Task: estimate the DFT (r2SCAN) result for an O atom (bonded to 1 In, 1 Ga and 2 Zn; 3.25 Å from the defect) at an O vacancy holding two H (charge 0; as one H on metal and a hydroxyl; the missing O was bonded to 3 In; nearest metals In at 2.0 Å, In at 2.1 Å, In at 2.3 Å, Zn at 3.0 Å and Zn at 3.2 Å) in non-crystalline InGaZnO4 (remark: such values missed their lab check; a learned potential made the glass; it may ionize in a larger cell; includes a lasting rearrangement of the glass).
Answer: quadrupole coupling C_Q of ¹⁷O 1.57 MHz and field-gradient asymmetry η 0.42